Computed values

Crystal & Symmetry & System & Functional & Remark & Result \\
\hline
gasparite-(La) (lanthanum arsenate) & - & neutral As vacancy, 24-atom cell, from the pure elements & SevenNet-0 (machine-learned potential) & - & E$_{f}$ 7.0 eV \\
V2Pd3 & Cmcm & (001) surface, 8.7 Å film & DFT (r2SCAN) & - & D(E) averaged from about 0.2 eV below to about 0.2 eV above E$_{F}$ 1.093 states/eV per atom \\
CsAuSe$_{3}$ & #15 & (1 1 0)-oriented surface, 11.0 Å film & DFT-LDA & - & electron affinity χ 3.6 eV \\
Sr$_{2}$CaPt$_{6}$PdB$_{2}$ & #12 & Ag substitutional on Pt, 1 in 18 & HSEsol & - & D(E) averaged from about 0.4 eV below to about 0.4 eV above E$_{F}$ 0.194 states/eV per atom \\
Sr$_{3}$Ca$_{5}$ & #166 & - & MACE-MPA-0 (machine-learned potential) & - & heat of formation 0.0 eV atom⁻¹ \\
UPdIn & P-62m & (10-10) surface, 6.2 Å film & DFT (PBEsol) & - & D(E) averaged from about 0.2 eV below to about 0.2 eV above E$_{F}$ 2.772 states/eV per atom; spin polarisation in the vicinity of the Fermi level 72.42 %; largest atomic spin magnetic moment 2.442 μ_B \\
In3AlN2P2 & Pmm2 & neutral In vacancy (site 2 of 2), 32-atom cell, from the pure elements & WC & doubtful: it includes the strain energy of another functional's geometry & E$_{f}$ 3.8 eV \\
Cd$_{3}$Zn$_{5}$O$_{8}$ & #6 & - & DFT (PBEsol) & - & heat of formation -1.3 eV atom⁻¹ \\
Au$_{3}$Cu & - & (0001)-cut slab, about 12 Å thick ({0001} on the underlying hexagonal axes), with Ag for the outermost Au & vdW-DF-cx & doubtful & D(E) averaged from about 0.2 eV below to about 0.2 eV above E$_{F}$ 0.505 states/eV per atom \\
Ba$_{4}$ZnCdAs$_{2}$Sb$_{2}$ & #8 & - & hybrid DFT (HSE06) & - & threshold energy for strong absorption (10 per micrometer) 1.715 eV; reflectivity R(λ = 589 nm) 37.21 %; refractive index n (λ = 589 nm) 3.971; extinction coefficient k at 589 nm 0.764; refractive index n (λ = 193 nm) 1.270; extinction coefficient k at 193 nm 1.943 \\
HfZr$_{4}$NbN$_{6}$ & #156 & Se substitutional on N (site 6 of 6), 1 in 18 & DFT (r2SCAN) & - & D(E) averaged from about 0.4 eV below to about 0.4 eV above E$_{F}$ 0.327 states/eV per atom \\
CsRb2OsO4 & I-4m2 & Rh substituting for Os, 1 in 4 & DFT (r2SCAN) & doubtful: the cells may differ in a second way, such as a distortion that only some of them made, so their differences needn't come from the stated change & D(E) averaged from about 0.4 eV below to about 0.4 eV above E$_{F}$ 0.228 states/eV per atom; spin polarisation in the vicinity of the Fermi level 44.72 % \\
Ba2Ag4Sn3Bi & P-4m2 & Sb substituting for Sn (4-fold site), 1 in 12 & DFT (r2SCAN) & - & substitutional energy -0.2 eV \\
RbPtO$_{6}$I & #149 & neutral interstitial O, 27-atom cell & hybrid DFT (HSE06) & - & calculated widest gap in the density of states around E$_{F}$ 3.563 eV; calculated HOMO-LUMO gap 3.563 eV \\
Co$_{4}$Si$_{3}$Ge & #8 & - & BEEF-vdW & - & heat of formation -0.3 eV atom⁻¹ \\
Cd$_{4}$FeOTe$_{3}$Se & #1 & - & DFT (r2SCAN) & - & average distance from Te to its 4 nearest neighbors 2.788 Å \\
MgCdSSe & #156 & (11-20)-oriented surface, 6.3 Å film & HSE12 & - & electron affinity χ 3.2 eV \\
Hf$_{2}$Co$_{3}$Ge & - & (10-10)-cut slab, about 9 Å thick (on the ordered crystal's own axes), with Mn for the outermost Co & DFT (PBEsol) & - & work function Φ 4.1 eV \\
Cs$_{2}$TcBr$_{6}$ & #225 & (1 1 0)-oriented surface, 14.8 Å film & optB88-vdW & - & D(E) averaged from about 0.2 eV below to about 0.2 eV above E$_{F}$ 1.570 states/eV per atom \\
Mg2YAu2 & I4/mmm & Cu substituting for Au, 1 in 10 & DFT (PBEsol) & - & substitutional energy 1.2 eV \\
Zr$_{4}$GaC & #124 & - & OFR2 & doubtful: it includes the strain energy of another functional's geometry & heat of formation -0.4 eV atom⁻¹ \\
tetragonal yttrium dicarbide & - & Gd substitutional on Y, 1 in 8 & hybrid DFT (HSE06) & - & D(E) averaged from about 0.4 eV below to about 0.4 eV above E$_{F}$ 0.221 states/eV per atom; spin polarisation in the vicinity of the Fermi level -0.07 %; net magnetic moment of the simulation cell (spin only) 7.065 μ_B; largest atomic spin magnetic moment 7.007 μ_B \\
CuSnBi & #216 & - & BLYP & - & atomic volume 27 Å^3/atom \\
LaAuGa$_{6}$ & #123 & - & r²SCAN-L & - & D(E) averaged from about 0.4 eV below to about 0.4 eV above E$_{F}$ 0.284 states/eV per atom \\
Sc$_{3}$Ru$_{2}$Cu & #123 & - & DFT (PBEsol) & - & D(E) averaged from about 0.4 eV below to about 0.4 eV above E$_{F}$ 0.555 states/eV per atom \\
Zr2TiO6 & P42/mnm & (001) surface, 14.1 Å film & HISS & - & ionization potential (IP) 6.0 eV \\
Ca$_{3}$AsClBr$_{2}$ & #123 & Se substitutional on As, 1 in 4 & DFT (r2SCAN) & - & substitutional energy -0.3 eV \\
Hf$_{2}$ZnN & #166 & (11-20)-oriented surface, 8.0 Å film & hybrid DFT (HSE06) & - & calculated bandgap energy 0.0 eV \\
Sc2TiRh5B2 & P4/mbm & P substituting for B, 1 in 8 & vdW-DF & - & D(E) averaged from about 0.4 eV below to about 0.4 eV above E$_{F}$ 0.346 states/eV per atom \\
YAu$_{3}$ & #59 & (0 0 1)-oriented surface, 5.1 Å film & hybrid DFT (HSE06) & - & calculated bandgap energy 0.0 eV \\
Hf$_{2}$NbTe$_{6}$ & #12 & 2D sheet, 2 layers & r²SCAN+D3(BJ) & - & work function Φ 4.8 eV \\
BaLa2FeS5 & I4/mcm & Al substituting for Fe, 1 in 4 & hybrid DFT (HSE06) & - & substitutional energy -0.5 eV \\